Calculated properties

Crystal & Space group & Case & Functional & Remark & Result & measured \\
\hline
Mn3Fe3SnGe & P-6m2 & 1 + 1 superlattice & DFT-PBE & - & density of states within about 0.4 eV of the Fermi energy 0.900 states/eV per atom; spin polarization P close to the Fermi level 13.90 %; highest spin magnetic moment among all atomic sites 1.887 μ_B & - \\
In2Al2SbAsP2 & Pmm2 & 1 + 1 superlattice & DFT-PBE & - & calculated band gap 0.44 eV & - \\
Pb2 S1 Se2 Sn2 Te1 & P4/mmm & 1 + 1 superlattice & DFT-r2SCAN & - & mean atomic volume 29.1 A^3/atom & - \\
C1 N1 Nb1 Ta1 & P3m1 & 2 + 2 superlattice & DFT-PBE & - & formation energy per atom -0.72 eV per atom & - \\
Ga1 Se1 & - & 2D form, two layers, parallel, Se over Se & rVV10 & - & CBM depth below vacuum 4.21 eV & - \\
BaCdAsF & P4/nmm & - & DFT-PBEsol & doubtful: it includes the strain energy of another functional's geometry & formation energy per atom -1.85 eV per atom & - \\
calcite-type MnCO₃ & - & - & DFT-PBEsol & not the ground state & formation energy per atom -1.44 eV per atom & formation enthalpy = -894.1 kJ/mol, or -1.853 eV/atom (rhodochrosite, 298.15 K) \\
Ga1 Te1 & - & 2D form, two layers, parallel, Te over a hollow & PBE+D3(BJ) & doubtful & ionization potential (IP) 4.83 eV & - \\
WSeS & R3m & 2 + 2 superlattice & GFN1-xTB (tight binding) & - & mean atomic volume 17.9 A^3/atom & - \\
GdPtBi & F-43m & - & PET-OMat-S (machine-learned potential) & - & formation energy per atom -0.99 eV per atom & - \\
Pd1 Pt1 Si2 & Pmn2$_1$ & 2 + 2 superlattice & rSCAN & doubtful: the average over energy may be far from the value at the Fermi level itself, and can even change the other way & density of states within about 0.4 eV of the Fermi energy 0.235 states/eV per atom & - \\
As1 Ga2 In2 Sb3 & Cm & 1 + 1 superlattice & MACE-MPA-0+D3(BJ) (machine-learned potential) & - & mean atomic volume 30.2 A^3/atom & - \\
Lu1 Zr1 & P$\bar{3}$m1 & 2 + 2 superlattice & DFT-PBE & - & calculated density 8.518 g/cm^3; average nearest-neighbour interatomic distance 3.209 Å; unit-cell edge length a 3.360 Å; c 10.61 Å; mean interatomic distance between lutetium and its 12 nearest neighbouring atoms 3.363 Å; mean interatomic distance between zirconium and its 12 nearest neighbouring atoms 3.285 Å & - \\
Hf1 Se2 Te2 Zr1 & C2/m & 2 + 2 superlattice & DFT (LDA) & - & calculated band gap 0.00 eV & - \\
Ag1 Au1 Ni2 Pd2 Sn2 & P3m1 & 1 + 1 superlattice & MS2 & - & density of states within about 0.4 eV of the Fermi energy 0.469 states/eV per atom & - \\
Ni3 S1 Se1 & R32 & 2 + 2 superlattice & DFT-PBEsol & - & calculated density 6.977 g/cm^3; average nearest-neighbour interatomic distance 2.243 Å; unit-cell edge length a 5.785 Å; c 14.15 Å; mean interatomic distance between sulfur and its 6 nearest neighbouring atoms 2.235 Å; mean interatomic distance between selenium and its 6 nearest neighbouring atoms 2.352 Å & - \\